According to r²SCAN+rVV10, an isolated slab with 5 metal-atom layers built from bulk non-polar Pbcn HfO2 in the (101) orientation (indexed on a 4.9 × 5.7 × 5.2 Å cell, bare) (remark: not checked against measurements) has a surface stress along the cell's 5.71 Å edge (positive if tensile) of 1.80 N/m, a surface stress perpendicular to the cell's 5.71 Å edge (positive if tensile) of 5.45 N/m and a magnitude of the shear surface stress along the cell's 5.71 Å edge of 0.00 N/m.